Calculated properties

- BaFI (P4/nmm), on the lattice of BaFBr: HSEsol calculated E_gap 4.36 eV
- Y₂PdZnO₆ (R3̄): DD-RSH-CAM calculated E_gap 4.33 eV
- LaH₂Br (R3̄m), same cell size and shape as LaH₂I: HSE06+D3(BJ) calculated E_gap 3.21 eV
- Bi2WO6 (Aea2), -3% biaxial strain in the (001) plane: hybrid DFT (HSE06) calculated E_gap 3.31 eV